First-principles data

formula & case & theory & remark & result \\
\hline
the gas-phase reaction AsHCl2 → AsCl2 + H & - & ωB97M-V//PBE0-D3(BJ) & - & DH_298 (bond dissociation enthalpy) 271.4 kJ/mol; Gibbs free energy of reaction at 298 K and 1 bar 238 kJ/mol; Gibbs free energy of reaction at 500 K and 1 bar 215 kJ/mol; Gibbs free energy of reaction at 700 K and 1 bar 191 kJ/mol \\
gas-phase reaction Ta(OH)4 → Ta(OH)3 + OH & - & r²SCAN-D4//PBE0-D3(BJ) & not checked against measurements & DH_298 (bond dissociation enthalpy) 449.8 kJ/mol \\
gas-phase reaction VO(OMe)3 → VO(OMe)2 + OMe & - & ωB97M-V//PBE0-D3(BJ) in PySCF & not checked against measurements; unsure, as CCSD(T) disagrees & DH_298 (bond dissociation enthalpy) 325.0 kJ/mol \\
gas-phase reaction Si(OMe)3(OiPr) → Si(OMe)2(OiPr) + OMe & - & CCSD(T)//PBE0-D3(BJ) & not checked against measurements & DH_298 (bond dissociation enthalpy) 525.9 kJ/mol \\
the gas-phase reaction Nb(NtBu)H3 → Nb(NtBu)H2 + H & - & PBE0-D3(BJ) & not checked against measurements & DH_298 (bond dissociation enthalpy) 287.4 kJ/mol; reaction entropy at 298 K and 1 bar 127 J/(mol K) \\
gas-phase reaction Ca(guan)2 → Ca(guan) + guan & guan: N,N'-diisopropyl-2-dimethylamidoguanidinato & r²SCAN-D4//PBE0-D3(BJ) & not checked against measurements & DH_298 (bond dissociation enthalpy) 397.4 kJ/mol \\
gas-phase reaction MgCl(SMe) → MgCl + SMe & - & PBE0-D3(BJ) & not checked against measurements & DH_298 (bond dissociation enthalpy) 293.6 kJ/mol; reaction entropy at 298 K and 1 bar 135 J/(mol K) \\
the gas-phase reaction PH2(NCO) → PH2 + NCO & - & CCSD(T)//PBE0-D3(BJ) & not checked against measurements & DH_298 (bond dissociation enthalpy) 342.5 kJ/mol \\
the gas-phase reaction WCl2(NH2)4 → WCl(NH2)4 + Cl & - & ωB97M(2)//PBE0-D3(BJ) & - & DH_298 (bond dissociation enthalpy) 245.1 kJ/mol \\
gas-phase reaction Ni(Me-amd)2 → Ni(Me-amd) + Me-amd & Me-amd: N,N'-dimethylacetamidinato & PBE0-D3(BJ) & not checked against measurements & DH_298 (bond dissociation enthalpy) 343.9 kJ/mol; reaction entropy at 298 K and 1 bar 208 J/(mol K) \\
gas-phase reaction ScCl2(OtBu) → ScCl2 + OtBu & - & ωB97M(2)//PBE0-D3(BJ) & not checked against measurements & DH_298 (bond dissociation enthalpy) 504.6 kJ/mol \\
gas-phase reaction WPhCl5 → WCl5 + Ph & - & CCSD(T)//PBE0-D3(BJ) & not checked against measurements; spin-orbit coupling is treated only roughly & DH_298 (bond dissociation enthalpy) 139.5 kJ/mol \\
the gas-phase reaction SiCl3(dmae) → SiCl3 + dmae & dmae: 2-dimethylaminoethoxo & ωB97M-V//PBE0-D3(BJ) & not checked against measurements & DH_298 (bond dissociation enthalpy) 497.6 kJ/mol; Gibbs free energy of reaction at 298 K and 1 bar 437 kJ/mol; Gibbs free energy of reaction at 500 K and 1 bar 394 kJ/mol; Gibbs free energy of reaction at 700 K and 1 bar 351 kJ/mol \\
gas-phase reaction GaCl2(OH) → GaCl(OH) + Cl & - & CCSD(T)//PBE0-D3(BJ) & not checked against measurements & DH_298 (bond dissociation enthalpy) 410.2 kJ/mol \\
gas-phase reaction Al(nacnac)3 → Al(nacnac)2 + nacnac & nacnac: N,N'-dimethyl-2,4-pentanediiminato & PBE0-D3(BJ) & not checked against measurements & DH_298 (bond dissociation enthalpy) 298.5 kJ/mol; reaction entropy at 298 K and 1 bar 279 J/(mol K) \\
gas-phase reaction LaCl2(OtBu) → LaCl2 + OtBu & - & PBE0-D3(BJ) & not checked against measurements & DH_298 (bond dissociation enthalpy) 481.2 kJ/mol; reaction entropy at 298 K and 1 bar 164 J/(mol K) \\
gas-phase reaction GeMe3(OSiH3) → GeMe3 + OSiH3 & - & r²SCAN-D4//PBE0-D3(BJ) & not checked against measurements & DH_298 (bond dissociation enthalpy) 444.1 kJ/mol \\
the gas-phase reaction Sr(MeCp)2 → Sr(MeCp) + MeCp & - & CCSD(T)//PBE0-D3(BJ) & not checked against measurements & DH_298 (bond dissociation enthalpy) 366.3 kJ/mol \\
gas-phase reaction AlH2Me → AlHMe + H & - & ωB97M(2)//PBE0-D3(BJ) & not checked against measurements & DH_298 (bond dissociation enthalpy) 357.4 kJ/mol \\
gas-phase reaction SnMe2(OH)2 → SnMe(OH)2 + Me & - & r²SCAN-D4//PBE0-D3(BJ) & - & DH_298 (bond dissociation enthalpy) 253.7 kJ/mol \\
gas-phase reaction ZnMe2(NCMe) → ZnMe2 + MeCN & NCMe: acetonitrile & PBE0-D3(BJ) & not checked against measurements; a ligand is only loosely held & DH_298 (bond dissociation enthalpy) 13.1 kJ/mol; reaction entropy at 298 K and 1 bar 99 J/(mol K) \\
the gas-phase reaction Ca(dmae)2 → Ca(dmae) + dmae & dmae: 2-dimethylaminoethoxo & ωB97M(2)//PBE0-D3(BJ) & not checked against measurements & DH_298 (bond dissociation enthalpy) 452.3 kJ/mol \\
the gas-phase reaction RhCp(CO)2 → Rh(CO)2 + Cp & - & r²SCAN-D4//PBE0-D3(BJ) & not checked against measurements & DH_298 (bond dissociation enthalpy) 364.7 kJ/mol \\
gas-phase reaction InF3(NMe3) → InF3 + NMe3 & - & CCSD(T)//PBE0-D3(BJ) & - & DH_298 (bond dissociation enthalpy) 170.6 kJ/mol \\